When ordered Al$_{0.5}$In$_{0.25}$Ga$_{0.25}$Te$_{0.5}$Se$_{0.5}$ [Pm] is calculated with PET-MAD-S 1.6+D3(BJ) (machine-learned potential), the formation energy is -0.56 eV/atom.

When neutral V$_\text{Au}$ (site 2 of 2) in gold thallium antimonide (AuTlSb) [Pna2$_{1}$] (supercell of 24 atoms) is calculated with DFT (r2SCAN), the mean outward shift of the defect site's first shell of neighbours is -0.228 Å and the largest shift of a host atom is 0.551 Å.

We ran rVV10 on the (100) surface of PtTe5 [P2/m] (5.1 Å film) and found that its density of states within about 0.2 eV of the Fermi level is 0.557 states/eV per atom.

We ran DFT (LDA) on the (010) surface of Sr2CaP4 [Fdd2] (8.6 Å film) and found that its electron affinity is 2.44 eV.

We ran DFT (r2SCAN) on neutral V$_\text{F}$ in Cl1 F1 Rb1 [I4/mmm] (supercell of 30 atoms) and found that its net spin moment of the cell is 0.999 μB and its largest spin moment on one atom is 0.489 μB.

When a sheet of Sn3Se4 [R-3m] (1 layer) is calculated with r2SCAN+rVV10 (remark: doubtful), the work function is 5.18 eV.

When the (100) facet of cesium gold hydride (CsAuH$_{3}$) [I4/mmm] (d$_{slab}$ = 9.3 Å) is calculated with DFT (r2SCAN), the surface energy is 0.17 J/m2.

When neutral Ta$_\text{Nb}$ in ordered Ta$_{0.5}$Nb$_{0.5}$W$_{3}$ [Cmmm] (supercell of 32 atoms) is calculated with r2SCAN+D3(BJ)-ATM, the density of states within about 0.4 eV of the Fermi level is 0.391 states/eV per atom.

When BaAu3Si [C2/m] is calculated with DFT (r2SCAN), the lattice constant a is 9.233 Å, the lattice constant b is 9.233 Å and the lattice constant c is 5.340 Å.

When neutral O$_\text{i}$ in WMo$_{2}$Al intermetallic [P4$_{2}$/mmc] (supercell of 32 atoms) is calculated with HSEsol, the density of states within about 0.4 eV of the Fermi level is 0.362 states/eV per atom.

When neutral Ge$_\text{Si}$ in Ge1 Mg2 O8 Si2 [C2/m] (supercell of 26 atoms) is calculated with DFT (PBEsol), the computed widest gap near the Fermi level is 2.860 eV and the computed gap between filled and empty levels is 2.860 eV.

We ran HSEsol on the (110) facet of elpasolite Rb$_{2}$NaNiF$_{6}$ (d$_{slab}$ = 5.9 Å) and found that its computed band gap is 3.43 eV.

We ran DFT (r2SCAN) on neutral Zr$_\text{i}$ in magnesium zirconium carbide (MgZr$_{3}$C$_{2}$) [P6$_{3}$/mmc] (supercell of 36 atoms) and found that its largest shift of a host atom is 1.540 Å.

When Si substituting for Te (6-fold site) in rhombohedral Bi2Te3 [R-3m] (1 in 21) is calculated with HSE06+D3(BJ) (remark: doubtful: the k-mesh, or the interpolation on it, may be too coarse), the computed widest gap near the Fermi level is 0.606 eV. In the lab, undoped Bi2Te3 (R-3m) shows a band gap of 0.15 eV (300 K).

When C2 P1 Si1 Zr4 [P-6m2] is calculated with PET-OMat-S (machine-learned potential), the elastic constant C44 is 118.9 GPa, the Poisson's ratio (Hill average) is 0.248, the longitudinal speed of sound in a polycrystal is 6.972 km/s, the transverse speed of sound in a polycrystal is 4.037 km/s and the elastic Debye temperature is 528.9 K.

When anti-NiAs-type niobium mononitride is calculated with hybrid DFT (HSE06), the density of states within about 0.4 eV of the Fermi level is 0.150 states/eV per atom.

When the (010) facet of C2 N2 Ti3 V1 [C2/m] (d$_{slab}$ = 7.5 Å) is calculated with DFT (PBEsol), the work function is 3.69 eV.

We ran PET-OMat-S (machine-learned potential) on Sc$_\text{Ti}$ in zirconium titanium tin sulfide (ZrTiSnS$_{6}$) [P3m1] (substituted fraction x = 1/4) (remark: doubtful: it includes the strain energy of another functional's geometry) and found that its substitution energy is -0.46 eV.

We ran SevenNet-l3i5+D3(BJ) (machine-learned potential) on Se$_\text{S}$ (site 2 of 3) in strontium hafnium sulfide (Sr$_{2}$Hf$_{3}$S$_{8}$) [C2/m] (substituted fraction x = 1/16) and found that its substitution energy is 0.54 eV.

We ran hybrid DFT (HSE06) on the (001) facet of calcium silver phosphide (CaAg$_{4}$P$_{2}$) [P4$_{2}$/mnm] (d$_{slab}$ = 10.2 Å) and found that its work function is 4.64 eV.

When neutral V$_\text{Ac}$ in magnesium actinium oxide (MgAc$_{2}$O$_{4}$) [I4/mmm] (relative to the pure elements, supercell of 35 atoms) is calculated with hybrid DFT (HSE06) (remark: doubtful: it includes the strain energy of another functional's geometry), the formation energy is 13.12 eV.

We ran MACE-MPA-0 (machine-learned potential) on SrHOI [P63mc] (remark: without LO-TO splitting) and found that its highest zone-center phonon frequency is 3590 cm-1.

We ran DFT (r2SCAN) on Au$_\text{Ag}$ in La$_{2}$AgCu$_{3}$ intermetallic [Fmmm] (substituted fraction x = 1/6) and found that its lattice constant a is 7.760 Å, its lattice constant b is 8.828 Å, its lattice constant c is 15.27 Å, its mean distance from the doped site to its 3 nearest neighbours is 2.630 Å and its change in volume per atom is -0.083 %.

We ran hybrid DFT (HSE06) on Pt$_{3}$Ni$_{5}$ intermetallic [P4/mmm] and found that its net magnetic moment is 0.71 μB/atom.

When the (11-20) surface of FeCoPtNi [R3m] (5.2 Å film) is calculated with hybrid DFT (HSE06), the computed band gap is 0.00 eV.

We ran HSE12s on the (010) facet of niobium iron germanide (NbFeGe) [Pnma] (d$_{slab}$ = 9.5 Å) and found that its work function is 4.29 eV.

We ran BEEF-vdW on the (10-10) facet of zirconium palladium antimonide (ZrPd$_{2}$Sb) [P6$_{3}$/mmc] (d$_{slab}$ = 11.5 Å) (remark: doubtful: it includes the strain energy of another functional's geometry) and found that its surface energy is 1.44 J/m2.

When Zn$_\text{Pt}$ (site 1 of 3) in lanthanum platinum copper silicide (La$_{2}$Pt$_{4}$CuSi$_{3}$) [C222] (substituted fraction x = 1/12) is calculated with r2SCAN+rVV10 (remark: doubtful: it includes the strain energy of another functional's geometry), the substitution energy is 1.17 eV.

When the (11-20) facet of ordered Cd$_{0.5}$Hg$_{0.5}$S$_{0.25}$Se$_{0.75}$ [P3m1] (d$_{slab}$ = 6.4 Å) is calculated with DFT (LDA), the electron affinity is 4.38 eV.

We ran SevenNet-l3i5 (machine-learned potential) on ZrTiPd6 [P63/mmc] and found that its shear modulus (Hill average) is 49.41 GPa, its Young's modulus (Hill average) is 135.1 GPa, its elastic constant C11 is 249.4 GPa, its elastic constant C12 is 133.7 GPa, its elastic constant C13 is 124.8 GPa and its elastic constant C33 is 259.0 GPa.

We ran DFT (PBEsol) on ordered KScTe$_{0.5}$Se$_{0.5}$S [Cm] and found that its bulk modulus is 42 GPa.

When Cu$_{2}$Au$_{6}$In intermetallic [Immm] is calculated with SOGGA, the formation energy is -0.06 eV/atom.